We ran RPBE//r2SCAN+rVV10 on the reaction OH(surface) + 1/2 Cl2(g) → Cl(surface) + 1/2 O2(g) + 1/2 H2(g) on hydroxyl-terminated monoclinic-phase HfO<sub>2</sub>(-111) carrying 2.3 singly coordinated and 2.3 bridging OH groups per nm², after 0.8 OH groups per nm² were each replaced by one Cl (1.31 nm² cell) (remark: not checked against measurements) and found that its mean reaction energy (from zero up to this coverage) is 1.21 eV.